regular Si-Si bond with added H and F near the interface of SiO2 on Si0.75Ge0.25(001) strained to Si, Si₀.₇₅Ge₀.₂₅ side of interface 1, d = 1.6 Å by HSE06 (remark: one site in one model; its depth differs with its charge; not checked against measurements) => binding energy (positive if bound) relative to free H and F atoms, charge 0 before and after 6.72 eV, binding energy (positive if bound) relative to a free H atom and a free F atom (Fermi level at the VBM of Si0.75Ge0.25) 6.72 eV, binding energy (positive if bound) relative to a free H atom and a free F atom (Fermi level at mid-gap of Si0.75Ge0.25) 6.72 eV, binding energy (positive if bound) relative to a free H atom and a free F atom (Fermi level at the CBM of Si0.75Ge0.25) 6.72 eV